Simulation summary

Within HSE06, a pair made of a S substitutional and an Al substitutional in C (Fd-3m, No. 227) (charge 0, spin 1/2, about Cs symmetry, nucleus: C with 4 C at 1.53 to 1.55 Å, 3.02 Å from the atom with the most spin, mean of 2 alike) is found to have a principal ¹³C hyperfine value (smallest in size) of 13.6 MHz, a principal ¹³C hyperfine value (middle in size) of 13.7 MHz, a principal ¹³C hyperfine value (largest in size) of 15.6 MHz and a core-polarization part of the isotropic ¹³C hyperfine coupling of 0.11 MHz.

Cl on C's site next to N on C's site in 4H-SiC (P63mc) (4H polytype, charge +1, spin 1/2, on the hexagonal site of C and the hexagonal site of C, about C1 symmetry, nucleus: C with 4 Si at 1.83 to 1.90 Å, 1.83 Å from the atom with the most spin) was studied in HSE06, where its principal ¹³C hyperfine value (smallest in size) equals 24.2 MHz, its principal ¹³C hyperfine value (middle in size) equals 24.6 MHz, its principal ¹³C hyperfine value (largest in size) equals 30.9 MHz and its core-polarization part of the isotropic ¹³C hyperfine coupling equals -0.62 MHz.